With HSE12, we obtain for the neutral Fe vacancy in iron phosphate (space group P-1, triclinic) (36-atom cell) (remark: doubtful) a computed maximum gap around the Fermi energy of 1.227 eV, a computed energy gap between occupied and unoccupied states of 1.227 eV, a net spin magnetic moment per cell of 6 μB and a largest single-site spin moment (m_max) of 4.144 μB. Calculations on CaP2N4 (space group Cc, monoclinic) with DD-RSH-CAM yield a computed maximum gap around the Fermi energy of 6.191 eV and a computed energy gap between occupied and unoccupied states of 6.191 eV.